First-principles data

Task: estimate the HSE06 with spin–orbit coupling result for holes in Se4 Sn1 Te1 [C2/m].
Answer: S (600 K, doping 1e+18 cm⁻³) 296 uV/K, S (600 K, doping 1e+19 cm⁻³) 407 uV/K, S (600 K, doping 1e+20 cm⁻³) 231 uV/K and S (600 K, doping 1e+21 cm⁻³) 89 uV/K

Task: estimate the HSE06 with spin–orbit coupling result for holes in skutterudite rhodium triphosphide.
Answer: S (600 K, doping 1e+18 cm⁻³) -1 uV/K, S (600 K, doping 1e+19 cm⁻³) 9 uV/K and S (600 K, doping 1e+20 cm⁻³) 45 uV/K

Task: estimate the HSE06 with spin–orbit coupling result for n-type conduction in Au1 Ba1 La1 Te3 [Cmcm].
Answer: S (600 K, doping 1e+18 cm⁻³) -564 uV/K, S (600 K, doping 1e+19 cm⁻³) -366 uV/K, S (600 K, doping 1e+20 cm⁻³) -178 uV/K and S (600 K, doping 1e+21 cm⁻³) -57 uV/K

Task: estimate the r2SCAN with spin–orbit coupling result for holes in Fe1 Hf2 Pd1 Sb2 [I-42d] (remark: The undoped crystal's own electrons and holes change the coefficient by 10 μV/K or more up to 10¹⁹ per cm³ at 900 K, and the second set's often at heavier doping and lower temperature too. Those values hang on the gap, and on giving electrons and holes the same relaxation time. HSE06 gives these bands a gap of 1.20 eV).
Answer: S (600 K, doping 1e+18 cm⁻³) 792 uV/K, S (600 K, doping 1e+19 cm⁻³) 598 uV/K, S (600 K, doping 1e+20 cm⁻³) 400 uV/K and S (600 K, doping 1e+21 cm⁻³) 209 uV/K

Task: estimate the r2SCAN with spin–orbit coupling result for n-type conduction in Ag1 Ba1 Bi1 Se3 [P21/m] (remark: The undoped crystal's own electrons and holes change the coefficient by 10 μV/K or more up to 10¹⁸ per cm³ at 600 K and up to 10¹⁹ at 900 K, and the second set's often at heavier doping and lower temperature too. Those values hang on the gap, and on giving electrons and holes the same relaxation time. r2SCAN usually makes a gap too narrow. HSE06 gives these bands a gap of 1.00 eV).
Answer: S (600 K, doping 1e+18 cm⁻³) -498 uV/K, S (600 K, doping 1e+19 cm⁻³) -325 uV/K, S (600 K, doping 1e+20 cm⁻³) -136 uV/K and S (600 K, doping 1e+21 cm⁻³) -18 uV/K

Q: What does HSE06 with spin–orbit coupling give for holes in Ba1 La1 Mg1 O6 Sb1 [F-43m]?
A: The S (600 K, doping 1e+18 cm⁻³) is 801 uV/K, the S (600 K, doping 1e+19 cm⁻³) is 602 uV/K, the S (600 K, doping 1e+20 cm⁻³) is 404 uV/K and the S (600 K, doping 1e+21 cm⁻³) is 210 uV/K.

Q: What does HSE06 with spin–orbit coupling give for holes in Au2 Ca1 F8 [I422]?
A: The S (600 K, doping 1e+18 cm⁻³) is 845 uV/K, the S (600 K, doping 1e+19 cm⁻³) is 646 uV/K, the S (600 K, doping 1e+20 cm⁻³) is 448 uV/K and the S (600 K, doping 1e+21 cm⁻³) is 253 uV/K.

Q: What does HSE06 with spin–orbit coupling give for holes in beta-tridymite silica [P63/mmc]?
A: The S (600 K, doping 1e+18 cm⁻³) is 814 uV/K, the S (600 K, doping 1e+19 cm⁻³) is 616 uV/K, the S (600 K, doping 1e+20 cm⁻³) is 417 uV/K and the S (600 K, doping 1e+21 cm⁻³) is 218 uV/K.

Q: What does HSE06 with spin–orbit coupling give for n-type conduction in Ag1 Ba1 Sb1 [P63/mmc]?
A: The S (600 K, doping 1e+18 cm⁻³) is -176 uV/K, the S (600 K, doping 1e+19 cm⁻³) is -372 uV/K, the S (600 K, doping 1e+20 cm⁻³) is -198 uV/K and the S (600 K, doping 1e+21 cm⁻³) is -85 uV/K.

Task: estimate the HSE06 with spin–orbit coupling result for holes in MgSeO3 (magnesium selenite) [Pnma].
Answer: S (600 K, doping 1e+18 cm⁻³) 745 uV/K, S (600 K, doping 1e+19 cm⁻³) 547 uV/K, S (600 K, doping 1e+20 cm⁻³) 349 uV/K and S (600 K, doping 1e+21 cm⁻³) 160 uV/K

Task: estimate the r2SCAN with spin–orbit coupling result for holes in C1 Dy3 In1 [Pm-3m] (remark: The undoped crystal's own electrons and holes change the coefficient by 10 μV/K or more up to 10²⁰ per cm³ at 300 K, up to 10²⁰ at 600 K and up to 10²¹ at 900 K, and the second set's often at heavier doping and lower temperature too. Those values, of which some even have their sign reversed, hang on the overlap, and on giving electrons and holes the same relaxation time. r2SCAN can close a real gap. In the DFT code and without spin-orbit coupling, HSE06 gives these bands no gap).
Answer: S (600 K, doping 1e+18 cm⁻³) -33 uV/K, S (600 K, doping 1e+19 cm⁻³) -30 uV/K, S (600 K, doping 1e+20 cm⁻³) 1 uV/K and S (600 K, doping 1e+21 cm⁻³) 96 uV/K

Task: estimate the r2SCAN with spin–orbit coupling result for n-type conduction in KAl2(PO4)2F·4H2O [Pba2].
Answer: S (600 K, doping 1e+18 cm⁻³) -507 uV/K, S (600 K, doping 1e+19 cm⁻³) -311 uV/K and S (600 K, doping 1e+20 cm⁻³) -134 uV/K

Task: estimate the r2SCAN with spin–orbit coupling result for holes in C1 Hf2 Tl1 [P63/mmc] (remark: The undoped crystal's own electrons and holes change the coefficient by 10 μV/K or more up to 10²¹ per cm³ at 300 K, up to 10²¹ at 600 K and up to 10²¹ at 900 K, and the second set's often at heavier doping and lower temperature too. Those values hang on the overlap, and on giving electrons and holes the same relaxation time. r2SCAN can close a real gap. HSE06 gives these bands no gap).
Answer: S (600 K, doping 1e+18 cm⁻³) 12 uV/K, S (600 K, doping 1e+19 cm⁻³) 12 uV/K, S (600 K, doping 1e+20 cm⁻³) 12 uV/K and S (600 K, doping 1e+21 cm⁻³) 13 uV/K

Q: What does HSE06 with spin–orbit coupling give for holes in wolframite-type GaTaO4 [P2/c]?
A: The S (600 K, doping 1e+18 cm⁻³) is 838 uV/K, the S (600 K, doping 1e+19 cm⁻³) is 640 uV/K, the S (600 K, doping 1e+20 cm⁻³) is 442 uV/K and the S (600 K, doping 1e+21 cm⁻³) is 249 uV/K.

Task: estimate the HSE06 with spin–orbit coupling result for n-type conduction in sibirskite (CaBO2(OH)).
Answer: S (600 K, doping 1e+18 cm⁻³) -499 uV/K, S (600 K, doping 1e+19 cm⁻³) -303 uV/K and S (600 K, doping 1e+20 cm⁻³) -128 uV/K

Q: What does HSE06 with spin–orbit coupling give for n-type conduction in ordered Hg0.5Cd0.5Te [P3m1]?
A: The S (600 K, doping 1e+18 cm⁻³) is -199 uV/K and the S (600 K, doping 1e+19 cm⁻³) is -79 uV/K.